According to r2SCAN meta-GGA, a Zn atom (bonded to 5 O; 2.93 Å from the defect) at interstitial H (charge -1; as H on metal; nearest metals Ga at 1.6 Å, In at 2.9 Å, Zn at 2.9 Å, In at 3.1 Å and Zn at 3.1 Å) in low-density a-InGaZnO4 (ρ = 4.75 g/cm³) (remark: such values missed their lab check; a learned potential made the glass; the structure isn't a minimum in HSE06; usually not the lowest form at this charge; includes a lasting rearrangement of the glass) has a ⁶⁷Zn quadrupole coupling constant (C_Q) of 17.0 MHz and an asymmetry ηQ of the quadrupole coupling tensor of 0.28.